When FeB-type TiSi (+1.6% uniaxial strain along [010]) is calculated with DFT (PBEsol), the atomic volume is 15 Å^3/atom.